Calculated properties

rev-vdW-DF2 run on MgGe₅O₆ in Pmm2 (remark: doubtful: it includes the strain energy of another functional's geometry) finished: enthalpy of formation = -1.44 eV atom⁻¹
PET-OMAD-S (machine-learned potential) run on CsRbSnI2Br4 in I-4m2 finished: enthalpy of formation = -1.26 eV atom⁻¹